Calculated properties

Q: What does DFT-PBEsol give for the band of the Si-Cl stretch of Cl bonded to Si (mixed with the antisymmetric Si-C stretch of C bonded to four Si; skeletal bend at C bonded to four Si; the higher in wavenumber of 2 such; one mode per cell) at the reacting site after the step SiH2Cl2(g) → SiH2Cl* + Cl* (at the two atoms of one dimer (bare Si and bare C)) on otherwise H-passivated Si(001)-(2×1) surface (2.4 nm² supercell) (remark: not checked against measurements; the product may have lower forms; rough, from few k-points)?
A: The infrared intensity (per cell, summed over both in-plane directions) is 220 km/mol.

Task: estimate the r²SCAN+rVV10 result for the reaction Ga* + 3 F* + 3 CH3COOH(g) → Ga vacancy + Ga(CH3COO)3(g) + 3 HF(g) at a top Ga atom (originally bonded to 3 F and 2 O) on fluorinated β-Ga2O3(010), with 11.6 F per nm² (1.37 nm² cell) (remark: this method missed its lab check on which materials etch; the surface is metastable, as it has a lower form).
Answer: overall reaction energy per atom removed 4.09 eV

Task: estimate the r²SCAN on r²SCAN+rVV10 geometries result for an O atom (bonded to C; one of 4 alike) of intact adsorbed Mo(CO)6 on Ir(111), with a quarter layer of O in fcc hollows (2×2) (coverage 0.98 per nm²) (remark: partly dissociated, with a bond stretched by over 18%; at best metastable, as a reacted form is lower; a bond of the surface opens).
Answer: Bader charge of O (ground state) -1.13 e, Bader charge of O (with the core hole, counting its charge) -0.72 e, adsorbate's gain of Bader electrons with the core hole (which overstates the charge transfer) 0.80 and range of the initial-state O 1s shifts over the like atoms (highest less lowest) 0.39 eV

Task: estimate the DFT-r2SCAN result for Al-site P at the [1-10] symmetric tilt Σ3 (111) grain boundary in CsCl-type RuAl (1 solute atom per 0.62 nm²) (remark: not checked against measurements; the fracture surfaces are metastable).
Answer: Rice-Wang change in the work of separation per solute atom (negative if embrittling) (solute at its most stable site on either fracture surface) -0.93 eV, change in the work of separation per area (solute at its most stable site on either fracture surface) -0.24 J/m² and free-surface segregation energy from a substitutional site in bulk RuAl (negative if bound) (solute at its most stable site on either fracture surface) -1.07 eV

Q: What does DFT-r2SCAN give for an In atom (bonded to 5 O; 3.94 Å from the defect) at an O vacancy (charge 0; the missing O was bonded to 3 In and 1 Ga; nearest metals Ga at 1.6 Å, In at 1.9 Å, In at 2.4 Å, In at 2.5 Å and In at 3.7 Å) in a-In-Ga-O (cation ratio In:Ga = 3:1) (remark: not checked against measurements; a learned potential made the glass; with the core hole its sign may differ)?
A: The initial-state In 1s binding-energy shift (relative to its element's mean in the defect-free film) is -0.21 eV and the initial-state In 1s binding-energy shift (relative to the same atom without the defect) is 0.00 eV.

Task: estimate the DFT-r2SCAN result for an O atom (bonded to 1 Ga and 2 Zn; 3.21 Å from the defect) at an O vacancy holding one H (charge +1; as H on metal; the missing O was bonded to 1 In and 2 Zn; nearest metals Zn at 1.9 Å, In at 2.1 Å, Zn at 2.4 Å, Zn at 3.0 Å and Zn at 3.0 Å) in a-InGaZnO (In:Ga:Zn = 1:3:6) (remark: not checked against measurements; a learned potential made the glass; without the cell's charged background, about 0.2 eV higher per unit of positive charge; with the core hole its sign may differ).
Answer: initial-state O 1s binding-energy shift (relative to its element's mean in the defect-free film) -0.09 eV and initial-state O 1s binding-energy shift (relative to the same atom without the defect) 0.16 eV

Q: What does LAK on r²SCAN geometries give for an O atom (neighbours Zn at 1.91 Å (which has 4 O), Zn at 1.93 Å (5 O), In at 2.10 Å (5 O); 3.64 Å from the defect) at an O vacancy holding one H (charge +1; as H on metal; the missing O was bonded to 2 In, 1 Ga and 1 Zn; nearest metals In at 2.1 Å, Zn at 2.2 Å, Ga at 2.2 Å, In at 2.8 Å and Ga at 3.3 Å) in amorphous InGaZnO4 quenched at 3 K/ps (remark: such values missed their lab check; a learned potential made the glass; includes a lasting rearrangement of the glass; the sign means little, as η is near 1)?
A: The quadrupole coupling C_Q of ¹⁷O is 3.20 MHz and the field-gradient asymmetry η is 0.99.

Task: estimate the r²SCAN ΔSCF result for a Zn atom (neighbours O at 1.91, 1.97, 1.99 and 2.03 Å; nearest metal Ga at 2.89 Å) in a-InGaZnO (In:Ga:Zn = 3:1:1) (undefected host, quenched structure no. 1) (remark: not checked against measurements; a learned potential made the glass).
Answer: core-level Zn 2p binding-energy shift (relative to its element's mean in the defect-free film) -0.16 eV

Task: estimate the HSE06 on r²SCAN+rVV10 geometries result for a freestanding (100)-oriented cubic Fm-3m HfO2 thin film with a thickness of 6 cation layers (pristine surface, fixed symmetry) (remark: not checked against measurements; keeps its phase only while its symmetry is held).
Answer: surface energy (mean of both faces) 2.50 J/m2, energy relative to the bulk monoclinic (P21/c) phase 898.8 meV per cation and magnitude of the difference between its faces' vacuum levels 0.00 eV

Task: estimate the PBEsol on r²SCAN geometries result for vacancy-mediated Si diffusion in tetragonal TiAlN2 (#141) (atomically ordered alloy, impurity substituting for nitrogen and paired with a vacant nitrogen site) (remark: not checked against measurements; activation energies built on it missed their lab check).
Answer: migration barrier (in all three dimensions) 3.09 eV and top of the highest hop in which the guest moves (above the lowest guest-vacancy pair) 1.22 eV

Task: estimate the DFT-PBEsol result for Pca2_1 Hf0.5Zr0.5O2:(Y,Ga) with 6.25% Y and 6.25% Ga on the cation sublattice and 3.12% charge-compensating V_O on the O sublattice (zero external stress, one Hf14Zr14Y2Ga2O62 SQS supercell, one domain, index 1 for the long axis and 3 for the polar axis, pointing along P relative to fluorite) (remark: not checked against measurements).
Answer: elastic constant C11 330 GPa, elastic constant C22 342 GPa, elastic constant C33 364 GPa, elastic constant C23 125 GPa, elastic constant C13 108 GPa and elastic constant C12 134 GPa

Q: What does DFT-r2SCAN give for cleavage fracture along a (111) sheet of O_i defects in cubic aluminium (#225) (oxygen sheet concentration 3.63/nm², equivalent to 1 in every 4 primitive planar cells, neutral supercell, to be split at an interlayer distance of 2.30 Å, O in the still intact crystal)?
A: The Bader charge of O is -1.88 e, the shortest O-Al distance is 1.853 Å and the expansion normal to the sheet is 0.20 Å.

Task: estimate the r²SCAN+rVV10 result for Mg-Ta co-doped wurtzite GaN with 8.33% Mg and 4.17% Ta on the cation sites (stress-free, Ga42Mg4Ta2N48 SQS supercell, one configuration).
Answer: effective coordination number of Ga 4.0, mean bond length of Ga 1.946 Å, effective coordination number of Mg 4.0, mean bond length of Mg 2.043 Å, effective coordination number of Ta 3.9 and mean bond length of Ta 1.942 Å

Task: estimate the DFT-r2SCAN result for a vacancy–F defect pair (VO–FO) in monoclinic zirconium(IV) oxide (defect charge +1, O sites with CN = 4 (host O–Zr 2.15–2.27 Å) and CN = 3 (host O–Zr 2.05–2.16 Å)) (remark: such values missed their lab check).
Answer: initial-state O 1s binding-energy shift from the perfect crystal (one atom 3.5 Å from the defect's centre) 0.21 eV, initial-state O 1s binding-energy shift from the perfect crystal (one atom 3.6 Å from the defect's centre) 0.36 eV, initial-state O 1s binding-energy shift from the perfect crystal (one atom 3.9 Å from the defect's centre, the lower in value of 2 sorts there) 0.21 eV, initial-state O 1s binding-energy shift from the perfect crystal (one atom 3.9 Å from the defect's centre, the higher in value of 2 sorts there) 0.30 eV and initial-state O 1s binding-energy shift from the perfect crystal (one atom 4.6 Å from the defect's centre) 0.37 eV

Task: estimate the harmonic transition-state theory on optB88-vdW//rev-vdW-DF2 result for the dissociation of adsorbed CH3CCH2 into adsorbed CH2CCH2 and H on Co(0001) (remark: the same calculation in rev-vdW-DF2 missed its lab check on barriers).
Answer: log10 of the forward rate constant in s⁻¹ (200 °C) 7.7, log10 of the forward rate constant in s⁻¹ (300 °C) 8.6 and log10 of the forward rate constant in s⁻¹ (400 °C) 9.3

Task: estimate the PBE0-D3(BJ)//ωB97X-D3(BJ) result for the gas-phase reaction Mo(MeCp)(CO)(NO) + HOSiH2OSiH2OH → MoH(OSiH2OSiH2OH)(MeCp)(CO)(NO) (second reactant: a molecular model of a pair of neighbouring silanols; surface modeled: silica) (remark: not checked against measurements; a proton relay through the neighboring OH wasn't searched, and can be far lower).
Answer: activation enthalpy at 298 K (from separated reactants, singlet path) -52.3 kJ/mol